Simulation summary

With r2SCAN ΔSCF, we obtain for the vacancy–tin complex (VAs–SnGa) in GaAs (charge +2, atom: Sn with 3 As at 2.69 to 2.70 Å, part of the defect) (remark: such values missed their lab check, which had only other elements; one k-point can split like atoms by about 0.3 eV) a Sn 3d core-level shift with respect to Sn_Ga in the +1 charge state of -0.38 eV, an initial-state contribution to the Sn 3d core-level shift relative to substitutional Sn on the Ga site in charge state +1 of -0.35 eV and a final-state contribution to the Sn 3d core-level shift relative to Sn on the Ga site in charge state +1 of -0.03 eV.

With harmonic transition-state theory on rev-vdW-DF2, we obtain for the reaction SiH3Cl* → SiH3* + Cl* on Si-terminated TaSi2(10-12) precovered with 7.9 CH3O per nm² (slab area 1.53 × 10⁻¹⁴ cm² per cell) (remark: this method missed its lab check on clean surfaces' barriers; the surface itself rearranges; an adsorbed state may be short-lived; it may split as it lands; the layer has a lower arrangement that the search missed; the search may have missed a lower arrangement of the layer; may include a further rebuilding of the surface; no saddle, and the path may rise further) a log10(k_f/s⁻¹) at 200 °C of 8.9, a log10(k_f/s⁻¹) at 300 °C of 9.6 and a log10(k_f/s⁻¹) at 400 °C of 10.1.

With G0W0@ωB97X-D3(BJ)//ωB97X-D3(BJ), we obtain for gaseous toluene (remark: not checked against measurements) a binding energy of occupied level 13, counted from the highest, with levels of like energy grouped of 22.1 eV, a binding energy of occupied level 14, counted from the highest, with levels of like energy grouped of 23.3 eV, a binding energy of occupied level 15, counted from the highest, with levels of like energy grouped of 24.3 eV and a binding energy of occupied level 16, counted from the highest, with levels of like energy grouped of 26.4 eV.

With r2SCAN+rVV10, we obtain for CF2 adsorbed on AlN(10-10), with one OH on each top Al and one H on each top N (coverage 1.08 per nm², intact) (remark: not checked against measurements; the surface is metastable, as it has a lower form; at best metastable, as a reacted form is lower in r2SCAN+rVV10) an adsorption energy, negative when adsorption is favourable of -0.48 eV.

Calculations on the platinum–nitrogen complex (PtSi–NSi) in Si (total magnetization (μB): 0 for q = +1, 1 for q = 0) with r2SCAN + one-dimensional multiphonon theory with HSE06 coupling (remark: one charge is never the lowest (negative U); from an extrapolated curve; other routes probably dominate; such values missed their lab check badly, and real capture can be far faster) yield a direct non-radiative multiphonon capture cross-section for holes at 300 K, defect initially in charge state 0 of 8.6e-17 cm².

With RPBE on r2SCAN geometries, we obtain for gallium diffusion by exchange with a vacancy in NiSi2 (Fm-3m, cubic) (Si-substitutional, in a pair with V_Si, rich limits at Δμ_i = 0 or zero vacancy formation energy, whichever is reached first, without other compounds) (remark: the same calculation in r2SCAN missed its lab check; an upper bound; diffusion in real samples may be far faster) an activation energy of diffusion with equilibrium vacancies, Ni-rich of 1.39 eV and an activation energy of diffusion with equilibrium vacancies, Si-rich of 1.86 eV.

With r2SCAN+rVV10, we obtain for the reaction O-H* + SiCl4 + MeNH2 → O-SiCl3* + MeNH2·HCl (first ligand exchange) on α-cristobalite SiO2(101) with 4.9 single silanols per nm² (1.63 nm² cell) a ΔZPE‡ relative to the adsorbed pre-reaction complex of 0.00 eV, a zero-point energy of the transition state relative to that of the isolated reactants of 0.10 eV, a zero-point correction to the co-adsorption energy of both molecules before reaction of 0.10 eV and a zero-point energy correction to the reaction energy (separated reactants to separated products) of -0.02 eV.

Calculations on an O atom (bonded to 3 In and 1 Zn; 3.38 Å from the defect) at an O vacancy (charge 0; the missing O was bonded to 1 In, 1 Ga and 1 Zn; nearest metals Zn at 1.5 Å, In at 1.6 Å, Ga at 2.6 Å, Ga at 3.3 Å and In at 3.7 Å) in a-InGaZnO4 (cooling rate 3 K/ps) with r2SCAN (remark: not checked against measurements; a learned potential made the glass; with the core hole its sign may differ) yield an O 1s binding energy shift without final-state effects, relative to the O average in the defect-free film of -0.40 eV and a defect-induced initial-state shift in the O 1s binding energy of the same atom of -0.42 eV.

Calculations on Ba- and W-codoped o-HfO2 (Pca2₁), Ba at 6.25% and W at 6.25% of the cation sublattice (no applied stress, random alloy modelled by one Hf28Ba2W2O64 SQS, single-domain, axis convention: 1 the longest axis, 3 parallel to P on the fluorite-referenced branch) with r2SCAN+rVV10 (remark: not checked against measurements) yield an e33 piezoelectric coefficient of -1.89 C/m2, an e31 piezoelectric coefficient of -2.69 C/m2, an e32 piezoelectric coefficient of -1.62 C/m2, an e15 piezoelectric coefficient of -0.31 C/m2 and an e24 piezoelectric coefficient of 0.63 C/m2.

With rev-vdW-DF2, we obtain for the dissociation of adsorbed Hf(NH3)F3 into adsorbed Hf(NH3)F2 and F on the Hf/N-terminated HfN(100) surface (remark: this method puts whole depositions too far uphill) a ΔE_r (each adsorbed species calculated separately) of 0.04 eV.

With r2SCAN+rVV10 with HSE06 band edges, we obtain for a nickel-on-germanium substitution (NiGe) in cristobalite-like GeSe2 (I-42d, tetragonal) (remark: such peaks were too low in GaN; this method missed its lab check on levels) a PL peak position for radiative hole capture by the -2 charge state of 1.27 eV.

With rev-vdW-DF2//r2SCAN+rVV10, we obtain for the reaction Hf* + 4 F* + 2 NMe3(g) → Hf vacancy + HfF4(NMe3)2(g) at a top Hf atom (originally bonded to 6 F; already out on the surface, 6.3 Å from its lattice site) on fluorinated m-HfO2(-111), F areal density 18.3 × 10¹⁴ cm⁻² (rebuilt surface, 1.31 nm² simulation cell) (remark: not checked against measurements; the surface has many rebuilt forms, and lower ones may exist; the surface is metastable, as it has a lower form) an overall reaction energy per atom removed of 0.08 eV.

With HSE06 on r2SCAN geometries, we obtain for an O atom (bonded to 1 In and 2 Zn; to 2 In and 2 Zn without the defect; 2.64 Å from the defect) at an O vacancy holding one H (charge +1; as H on metal; the missing O was bonded to 3 In and 1 Zn; nearest metals In at 2.1 Å, Zn at 2.4 Å, In at 2.6 Å, In at 2.7 Å and In at 3.0 Å) in a-InZnO (In:Zn = 2:1) (remark: such values missed their lab check; a learned potential made the glass; includes a lasting rearrangement of the glass) a ¹⁷O QCC (C_Q) of 3.61 MHz.

With r2SCAN on PBEsol geometries, we obtain for random substitution of tantalum by iodine in Ta (Im-3m, cubic) (6.0 defects per 100 lattice sites) an approximate Ta share of the projected DOS at the Fermi level of 99 % and an approximate I share of the projected DOS at the Fermi level of 1 %.

With r2SCAN ΔSCF on r2SCAN+rVV10 geometries, we obtain for a C atom (bonded to H and 2 C, and to 2 Mo of the surface; one of 3 alike) of intact adsorbed HfCp(NMe2)3 on clean Mo(110) (θ = 0.89 nm⁻²) (remark: not checked against measurements; partly dissociated, with a bond stretched by over 18%) a core-level C 1s binding-energy shift (relative to C bonded to H, 2 C and Hf in gaseous HfCp(NMe2)3, after adding the adsorbate-free surface's work function) of -1.19 eV, an initial-state part of the C 1s shift (relative to C bonded to H, 2 C and Hf in gaseous HfCp(NMe2)3, after adding the adsorbate-free surface's work function) of 1.47 eV and a final-state (screening) part of the C 1s shift (relative to C bonded to H, 2 C and Hf in gaseous HfCp(NMe2)3, after adding the adsorbate-free surface's work function) of -2.66 eV.

Calculations on the transition state for F diffusion into Si/Ti-terminated Ti5Si3(0001) (2 F adatoms per cell (4.2 per nm²), the least tightly bound one between its lowest-energy adsorbed and absorbed (up to 2.15 Å deep) states, the rest staying on the surface) with rev-vdW-DF2 (remark: the saddle leads to a state with another adatom moved) yield a maximum host-atom displacement induced by all F atoms in the cell of 0.56 Å and an energy cost of the host-lattice distortion caused by all F atoms in the cell together of 0.77 eV.